Computed values

Within DFT-LDA, TaNb2CN2 (C2) (under +2.4% of biaxial strain in the (100) plane (on the ordered crystal's own axes)) is found to have an electronic DOS in a window of about ±0.4 eV centered on the Fermi energy of 0.409 states/eV per atom.
Within DFT (r2SCAN), Laves phase Bi₂K (remark: doubtful: the k-mesh, or the interpolation on it, may be too coarse) is found to have a lattice parameter along the a axis of 9.493 Å. In the lab, it shows a = 9.519 Å (cubic).
Within PET-OMat-S (machine-learned potential), a neutral In-on-As antisite (6-fold site) in Ca3In2As4 (Pnnm) (36-atom cell, from the pure elements) is found to have a formation enthalpy of 2.2 eV.
Within DFT (r2SCAN), the S_N defect in BInNSb (R3m) (site fraction 1/7) is found to have a substitutional energy of 0.1 eV.
Within DFT (PBE), the Ga₂PSb (112̄0) surface (P3m1) (4.1 Å thick) is found to have an electron affinity (EA) of 3.8 eV.
Within DFT (PBE), the Pb_Li defect in LiNiO₄V (Cmcm) (site fraction 1/4) (remark: doubtful) is found to have a calculated widest DOS gap near the Fermi level EF of 0.940 eV.
The In_P[0] defect in AlAs₃Ga₂In₃P₃ (P31m) (supercell of 36 atoms) was studied in DFT (r2SCAN) (remark: doubtful: the moment doesn't fit the electron count, so bands are partly filled on this k-mesh), where its total spin magnetic moment of the cell equals 0.750 Bohr magnetons and its maximum local spin moment equals 0.054 Bohr magnetons.
Cd₂Mg₇Te₁₀Zn (Pm) was studied in DFT (PBEsol), where its volume per atom equals 33 Å³/atom.
the GaInNSb (112̄0) surface (P3m1) (5.8 Å thick) was studied in DFT (PBEsol), where its workfunction equals 4.7 eV.
Within DFT (r2SCAN), Sc4Au4Sn3Ge (P-43m) is found to have a bulk modulus B0 of 102 GPa.
Within RPBE, the Al_Ge defect in Cu₂Ge₂La (I4/mmm) (25% Al substitution) is found to have an electronic DOS in a window of about ±0.4 eV centered on the Fermi energy of 0.363 states/eV per atom.
Within DFT (PBEsol), the (0001) surface of β-Si3N4 (P63/m) (4.4 Å film) is found to have an ionization energy of 5.9 eV.
the AgAlS₂ (112̄0) surface (P3m1) (5.2 Å thick) was studied in DFT (PBE), where its calculated E_gap equals 0.9 eV. Experimentally, bulk AgAlS2 (chalcopyrite, I-42d) has a band gap of 3.13 eV.
Within DFT (PBEsol), the θ-Al₂O₃ (110) surface (C2/m) (11.4 Å thick) is found to have an ionization energy of 6.6 eV.
The (11-20) surface of Cd2Zn3S3Se2 (R3m) (7.9 Å film) was studied in LAK, where its ionization energy equals 6.3 eV.
Within revPBE, the Li₂NbO₆Ta (112̄0) surface (R3̄) (5.2 Å thick) (remark: doubtful: it includes the strain energy of another functional's geometry) is found to have a surface energy per unit area of 0.6 J/m^2.
the C54-Si₂Ti (001) surface (10.7 Å thick) was studied in BLYP, where its electronic DOS in a window of about ±0.2 eV centered on the Fermi energy equals 0.636 states/eV per atom.
The (010) surface of Sc2Nb2AuAg (Cm) (9.1 Å film) was studied in DFT (r2SCAN), where its workfunction equals 3.6 eV.
Within HSE03, ScInAl2O6 (R3) (remark: doubtful: it includes the strain energy of another functional's geometry) is found to have an E_mix (ref. InAlO₃ and ScAlO₃, both R3c) of 3.379 meV per atom.
The Ta_Ti defect (site 1 of 2) in GeSi₃Ti₄ (P2/m) (6.25% Ta substitution) was studied in DFT (PBEsol), where its lattice parameter along the a axis equals 4.302 Å, its cell length b equals 3.610 Å, its unit-cell parameter c equals 7.542 Å, its average bond length at the dopant site (12 nearest neighbors) equals 2.782 Å and its volume change per atom equals 0.388 %.
Within DFT (PBE), the F₆PdPt (112̄0) surface (R3̄) (7.9 Å thick) is found to have an electron affinity (EA) of 7.7 eV.
The Si_Ge[0] defect (site 2 of 4) in Ge₄Si₃Sn (Cm) (supercell size: 32 atoms, reference: pure elements) was studied in DFT (PBEsol) (remark: doubtful: it includes the strain energy of another functional's geometry), where its formation enthalpy equals 0.1 eV.
Within PBE+D3(BJ), a sheet of Ti2N2FBr (Pmm2) (2 layers) is found to have a cleaving energy of 0.3 J/m^2.
IrO₄Ti (I4̄m2) was studied in vdW-DF2, where its volume per atom equals 13 Å³/atom.